crystal  space group  case  functional  remark  result
rutile IrO₂  -  Fuchs–Sondheimer p = 0, no grain-boundary scattering, averaged over orientations  RPBE + a Boltzmann size-effect model  not checked against measurements; its bulk resistivity comes from a calculation that missed its lab check  ρ(295 K) of a square wire, w = h = 5 nm 35.1 μΩ-cm; ρ(295 K) of a square wire, w = h = 10 nm 22.5 μΩ-cm; ρ(295 K) of a square wire, w = h = 20 nm 16.1 μΩ-cm; ρ(295 K) of a square wire, w = h = 50 nm 12.3 μΩ-cm
LuNi4B  P6/mmm  (10-11) top surface, current along [-12-10], single crystal with fully diffuse surfaces  r2SCAN + a Boltzmann size-effect model  not checked against measurements; its bulk resistivity comes from a calculation that missed its lab check  ρ(295 K) of a square wire, w = h = 5 nm 61.2 μΩ-cm; ρ(295 K) of a square wire, w = h = 10 nm 44.3 μΩ-cm; ρ(295 K) of a square wire, w = h = 20 nm 35.4 μΩ-cm